Computed values

formula; system; method; remark; result
interstitial C at the coincidence interface of RhAl(110) with O-terminated α-quartz SiO2(0001); one solute atom per 1.25 nm², matched at 10:6 surface cells, rotated by 0°, SiO2 strained by 0.9% and -1.1%; r2SCAN; "this method missed its lab check; an idealized interface, with no sites tried inside the SiO2; the partner has distorted; the conductor would break within itself first; the fracture surfaces are metastable; the bare oxygen-rich face may have a lower form"; Rice-Wang change in the work of separation per solute atom (negative if embrittling) (solute on the RhAl fracture surface) 0.23 eV
4H-SiC; O interstitial neighboring substitutional Be on the Si site, in its lowest form at each charge; r2SCAN; "its two charges lie on unlike sites or axes; not checked against measurements"; "transition level above valence band (-1/-2) 1.49 eV; pressure coefficient of the transition level's height above the valence band (-1/-2) -4 meV/GPa; pressure coefficient of the transition level's depth below the conduction band (-1/-2) 6 meV/GPa"